Simulation summary

When PuCl3 (P63/m) is calculated with r2SCAN and HSE06, the ionic permittivity is 5.81 and the highest polar longitudinal frequency is 231 cm-1.